| crystal | system | theory | remark | stable charge state at the VBM of GaN [e] | q (E_F at GaN CBM) [e] |
|---|---|---|---|---|---|
| Ga vacancy-3H complex in the near-interface region of Al2O3 on GaN(0001) | in the GaN, 0.8 Å away from interface 1 with Al2O3, gallium face (0001) | HSE06 hybrid DFT | one site in one model; shallow levels aren't counted; the defect moves or rebonds away from this site; includes a wider rearrangement of the stack; its depth differs with its charge | 6 | 0.00 |